First-principles data

When quartz-type AsGaO4 (+1% biaxial strain in the (0001) plane) is calculated with DFT (PBE), the electron effective mass m* is 0.45 m0.

When GeSi2O6 in C222 is calculated with PW91, the electron effective mass m* is 1.29 m0.

We ran DFT-LDA on cubic perovskite CsCdF3 in Pm-3m and found that its electron effective mass m* is 0.39 m0.

We ran DFT (PBE) on CaNb2O6 in Fm-3m and found that its electron effective mass m* is 0.38 m0.

When ordered Hf0.5Ti0.5O2 in Pc, #7 (on the lattice of HfZrO4) is calculated with LDA+U (remark: doubtful), the electron effective mass m* is 1.95 m0.

We ran DFT (PBEsol) on KO6ScTi2 in I-42m, #121 (at 6 GPa) and found that its electron effective mass m* is 1.24 m0.

We ran r2SCAN meta-GGA on N2O3Ti3 in Cm, #8 (-1% biaxial strain in the (010) plane) and found that its electron effective mass m* is 0.96 m0.

When SiO2 (amorphous) is measured, the electron mass is 0.5 m_e (film, tunnelling effective mass, thermally grown thin oxide, Fowler-Nordheim tunnelling). When SiO2 in P6422 (-2.4% biaxial strain in the (0001) plane) is calculated with DFT (PBEsol), the electron effective mass m* is 0.53 m0.

We ran DFT (PBEsol) on CaSnO3 in Pm-3m (on the lattice of SrSnO3) and found that its electron effective mass m* is 0.20 m0.

We ran SCAN on ordered AlSe0.5S0.5 in R3m, #160 and found that its electron effective mass m* is 0.51 m0.

When GeHfIn2O7 in Cm, #8 (+3% biaxial strain in the (001) plane, other dimensions held) is calculated with DFT (PBEsol), the electron effective mass m* is 0.35 m0.

We ran DFT (PBEsol) on AlInN3Sc in I4mm, #107 (remark: doubtful) and found that its electron effective mass m* is 0.29 m0.

When ordered InGa0.5Al0.5O3 in P-6m2, #187 (-1.5% biaxial strain in the (0001) plane) is calculated with DFT (PBE), the electron effective mass m* is 0.23 m0.

We ran DFT (PBEsol) on Li5OP in F-43m, #216 and found that its electron effective mass m* is 0.15 m0.

When Hf5N8Si in R-3m, #166 is calculated with r2SCAN meta-GGA, the electron effective mass m* is 0.37 m0.

When Ba2H3NO6 in P-62m, #189 (+1% uniaxial strain along [0001]) is calculated with r2SCAN meta-GGA, the electron effective mass m* is 3.69 m0.